Calculated properties

[r2SCAN+rVV10] shorted capacitor of wurtzite Al0.67Sc0.33N (0001) on Ti-ended TiN(111) and under Ru(0001), 8 cation planes thick, ordered alloy with zigzag chains of the rarer cation, rock-salt TiN and hcp Ru strained to fit the film, abrupt single-domain model, polarized toward the top interface, planes counted from the interface that the polarization points away from (remark: not checked against measurements; the bottom electrode is strained by up to 5.6%): Bader charge averaged over the cations in cation plane 1 = 2.15 e, Bader charge averaged over the cations in cation plane 2 = 2.23 e, Bader charge averaged over the cations in cation plane 3 = 2.23 e, Bader charge averaged over the cations in cation plane 4 = 2.22 e, Bader charge averaged over the cations in cation plane 5 = 2.23 e, Bader charge averaged over the cations in cation plane 6 = 2.23 e
[r2SCAN+rVV10] SrVO3/t-KNbO3 (P4mm)/SrVO3 (001) junction with VO2-terminated electrodes at zero bias (short circuit), 17 cation planes thick, ending in KO, cubic perovskite SrVO3 strained to fit the film, abrupt single-domain model, planes counted from the interface that the polarization points away from (remark: not checked against measurements): Bader charge averaged over the cations in cation plane 1 = 0.84 e, Bader charge averaged over the cations in cation plane 2 = 2.84 e, Bader charge averaged over the cations in cation plane 3 = 0.83 e, Bader charge averaged over the cations in cation plane 4 = 2.85 e, Bader charge averaged over the cations in cation plane 5 = 0.83 e, Bader charge averaged over the cations in cation plane 6 = 2.85 e
[r2SCAN+rVV10] a shorted capacitor of polar (Pca21) Hf0.5Zr0.5O2 (111) between Ru(0001) electrodes, 6 cation planes thick, ordered alloy, hcp Ru strained to fit the film, abrupt single-domain model, polarization counted from cubic fluorite, with La in place of all the outermost cations and 1/2 O removed for each outermost cation at its top interface, polarized away from the top interface, planes counted from the interface that the polarization points away from (remark: not checked against measurements): Bader charge averaged over the cations in cation plane 1 = 1.97 e, Bader charge averaged over the cations in cation plane 2 = 2.67 e, Bader charge averaged over the cations in cation plane 3 = 2.67 e, Bader charge averaged over the cations in cation plane 4 = 2.67 e, Bader charge averaged over the cations in cation plane 5 = 2.67 e, Bader charge averaged over the cations in cation plane 6 = 2.53 e
[r2SCAN+rVV10] SrRuO3/t-BaTiO3 (P4mm)/SrRuO3 (001) junction with SrO-terminated electrodes at zero bias (short circuit), 17 cation planes thick, ending in TiO2, cubic perovskite SrRuO3 strained to fit the film, abrupt single-domain model, with Al in place of all the outermost cations at its top interface, polarized toward the top interface, planes counted from the interface that the polarization points away from (remark: not checked against measurements): Bader charge averaged over the cations in cation plane 1 = 2.30 e, Bader charge averaged over the cations in cation plane 2 = 1.56 e, Bader charge averaged over the cations in cation plane 3 = 2.29 e, Bader charge averaged over the cations in cation plane 4 = 1.56 e, Bader charge averaged over the cations in cation plane 5 = 2.29 e, Bader charge averaged over the cations in cation plane 6 = 1.56 e
[r2SCAN+rVV10] shorted MFM stack of IrAl(110)/o-HfO2(001) (Pca21)/IrAl(110), single-domain ferroelectric 8 cation planes thick, misfit taken up by straining CsCl-type IrAl, abrupt interfaces, taking P = 0 for cubic fluorite, P directed from plane 1 toward the opposite interface (remark: not checked against measurements): Bader charge averaged over the cations in cation plane 1 = 2.53 e, Bader charge averaged over the cations in cation plane 2 = 2.65 e, Bader charge averaged over the cations in cation plane 3 = 2.65 e, Bader charge averaged over the cations in cation plane 4 = 2.66 e, Bader charge averaged over the cations in cation plane 5 = 2.66 e, Bader charge averaged over the cations in cation plane 6 = 2.66 e
[r2SCAN+rVV10] shorted parallel-plate capacitor made of (0001)-oriented WZ Al0.75Sc0.25N and (111)-oriented, nitrogen-terminated ZrN electrodes, 8 cation planes thick, ordered alloy with zigzag chains of the rarer cation, rock-salt ZrN strained to fit the film, single domain, planes counted from the interface that the polarization points away from (remark: not checked against measurements; an electrode reconstructed; an interface reacted): Bader charge averaged over the cations in cation plane 1 = 2.28 e, Bader charge averaged over the cations in cation plane 2 = 2.26 e, Bader charge averaged over the cations in cation plane 3 = 2.27 e, Bader charge averaged over the cations in cation plane 4 = 2.27 e, Bader charge averaged over the cations in cation plane 5 = 2.27 e, Bader charge averaged over the cations in cation plane 6 = 2.26 e
[r2SCAN+rVV10] short-circuited Mo(110)/Hf0.5Zr0.5O2(001)/Mo(110) capacitor with a polar Pca2_1 film, 8 cation planes thick, ordered alloy, bcc Mo strained to fit the film, abrupt single-domain model, polarization counted from cubic fluorite, polarized from bottom to top, with one O vacancy between cation planes 4 and 5 from the bottom, on a site that is fourfold in the bulk, one per 79 Å², neutral cell, planes counted from the interface that the polarization points away from (remark: not checked against measurements): Bader charge averaged over the cations in cation plane 1 = 2.45 e, Bader charge averaged over the cations in cation plane 2 = 2.67 e, Bader charge averaged over the cations in cation plane 3 = 2.67 e, Bader charge averaged over the cations in cation plane 4 = 2.54 e, Bader charge averaged over the cations in cation plane 5 = 2.59 e, Bader charge averaged over the cations in cation plane 6 = 2.67 e
[r2SCAN+rVV10] Al(111)/w-AlN(0001)/Al(111) capacitor in short circuit, 8 cation planes thick, fcc Al strained to fit the film, abrupt single-domain model, polarized from bottom to top, with one N moved from the film's outermost layer into the electrode at the top interface, one per 58 Å², neutral cell, planes counted from the interface that the polarization points away from (remark: not checked against measurements; an electrode reconstructed): Bader charge averaged over the cations in cation plane 1 = 2.40 e, Bader charge averaged over the cations in cation plane 2 = 2.40 e, Bader charge averaged over the cations in cation plane 3 = 2.40 e, Bader charge averaged over the cations in cation plane 4 = 2.40 e, Bader charge averaged over the cations in cation plane 5 = 2.40 e, Bader charge averaged over the cations in cation plane 6 = 2.40 e
[r2SCAN+rVV10] SrRuO3/t-PbTiO3 (P4mm)/SrRuO3 (001) junction with SrO-terminated electrodes at zero bias (short circuit), 17 cation planes thick, ending in TiO2, cubic perovskite SrRuO3 strained to fit the film, abrupt single-domain model, with Sn in place of all the outermost cations at its top interface, polarized away from the top interface, planes counted from the interface that the polarization points away from (remark: not checked against measurements): Bader charge averaged over the cations in cation plane 1 = 2.58 e, Bader charge averaged over the cations in cation plane 2 = 1.40 e, Bader charge averaged over the cations in cation plane 3 = 2.32 e, Bader charge averaged over the cations in cation plane 4 = 1.44 e, Bader charge averaged over the cations in cation plane 5 = 2.32 e, Bader charge averaged over the cations in cation plane 6 = 1.44 e
[r2SCAN+rVV10] a shorted capacitor of wurtzite ZnO (0001) between Au(111) electrodes, 8 cation planes thick, fcc Au strained to fit the film, abrupt single-domain model, planes counted from the interface that the polarization points away from (remark: not checked against measurements; an electrode reconstructed): Bader charge averaged over the cations in cation plane 1 = 1.26 e, Bader charge averaged over the cations in cation plane 2 = 1.27 e, Bader charge averaged over the cations in cation plane 3 = 1.27 e, Bader charge averaged over the cations in cation plane 4 = 1.27 e, Bader charge averaged over the cations in cation plane 5 = 1.27 e, Bader charge averaged over the cations in cation plane 6 = 1.27 e
[r2SCAN+rVV10] PbTiO3(001) thin-film capacitor (polar tetragonal P4mm phase) with Ni-terminated NiAl(001) electrodes at zero bias (short circuit), ferroelectric thickness 17 cation layers, PbO terminal planes, CsCl-structure NiAl contacts strained to match the film, ideally abrupt interfaces, one domain, first layer next to the electrode that P points away from (remark: not checked against measurements): Bader charge averaged over the cations in cation plane 1 = 1.36 e, Bader charge averaged over the cations in cation plane 2 = 2.30 e, Bader charge averaged over the cations in cation plane 3 = 1.43 e, Bader charge averaged over the cations in cation plane 4 = 2.29 e, Bader charge averaged over the cations in cation plane 5 = 1.43 e, Bader charge averaged over the cations in cation plane 6 = 2.29 e
[r2SCAN+rVV10] TiN/o-HfO2/TiN stack in short circuit ((001)-oriented Pca2_1 film, Ti-terminated (111) electrodes), monodomain film 6 cation layers thick, rock-salt TiN strained into registry with it, atomically sharp interfaces, cubic fluorite taken as zero polarization, layer count starting next to the electrode that P points away from (remark: not checked against measurements): Bader charge averaged over the cations in cation plane 1 = 2.19 e, Bader charge averaged over the cations in cation plane 2 = 2.65 e, Bader charge averaged over the cations in cation plane 3 = 2.66 e, Bader charge averaged over the cations in cation plane 4 = 2.65 e, Bader charge averaged over the cations in cation plane 5 = 2.64 e, Bader charge averaged over the cations in cation plane 6 = 1.88 e
[r2SCAN+rVV10] TiN/o-Hf0.5Zr0.5O2/TiN stack in short circuit ((001)-oriented Pca2_1 film, Ti-terminated (111) electrodes), 8 cation planes thick, ordered alloy, rock-salt TiN strained to fit the film, abrupt single-domain model, polarization counted from cubic fluorite, polarized from bottom to top, with one O vacancy between cation planes 4 and 5 from the bottom, on a site that is fourfold in the bulk, one per 79 Å², neutral cell, planes counted from the interface that the polarization points away from (remark: not checked against measurements; the film became distorted at an interface): Bader charge averaged over the cations in cation plane 1 = 2.19 e, Bader charge averaged over the cations in cation plane 2 = 2.67 e, Bader charge averaged over the cations in cation plane 3 = 2.67 e, Bader charge averaged over the cations in cation plane 4 = 2.54 e, Bader charge averaged over the cations in cation plane 5 = 2.59 e, Bader charge averaged over the cations in cation plane 6 = 2.63 e
[r2SCAN+rVV10] short-circuited V(110)/ZrO2(001)/V(110) capacitor with a polar Pca2_1 film, 8 cation planes thick, bcc V strained to fit the film, abrupt single-domain model, polarization counted from cubic fluorite, planes counted from the interface that the polarization points away from (remark: not checked against measurements): Bader charge averaged over the cations in cation plane 1 = 2.34 e, Bader charge averaged over the cations in cation plane 2 = 2.68 e, Bader charge averaged over the cations in cation plane 3 = 2.68 e, Bader charge averaged over the cations in cation plane 4 = 2.68 e, Bader charge averaged over the cations in cation plane 5 = 2.68 e, Bader charge averaged over the cations in cation plane 6 = 2.68 e
[r2SCAN+rVV10] Al(111)/w-Al0.67Sc0.33N(0001)/Al(111) capacitor in short circuit, thickness 8 cation layers, zigzag-chain ordering of the minority cation, fcc-Al strained to the film's in-plane lattice, single domain, abrupt interfaces, P pointing from the first layer to the last (remark: not checked against measurements; an electrode reconstructed): Bader charge averaged over the cations in cation plane 1 = 2.22 e, Bader charge averaged over the cations in cation plane 2 = 2.23 e, Bader charge averaged over the cations in cation plane 3 = 2.22 e, Bader charge averaged over the cations in cation plane 4 = 2.23 e, Bader charge averaged over the cations in cation plane 5 = 2.23 e, Bader charge averaged over the cations in cation plane 6 = 2.23 e
[r2SCAN+rVV10] Pt(111)/w-Al0.67Sc0.33N(0001)/Pt(111) capacitor in short circuit, 8 cation planes thick, ordered alloy with zigzag chains of the rarer cation, fcc Pt strained to fit the film, single domain, with 1 N added for each outermost cation at its top interface, polarized toward the top interface, planes counted from the interface that the polarization points away from (remark: not checked against measurements): Bader charge averaged over the cations in cation plane 1 = 2.23 e, Bader charge averaged over the cations in cation plane 2 = 2.23 e, Bader charge averaged over the cations in cation plane 3 = 2.23 e, Bader charge averaged over the cations in cation plane 4 = 2.23 e, Bader charge averaged over the cations in cation plane 5 = 2.23 e, Bader charge averaged over the cations in cation plane 6 = 2.23 e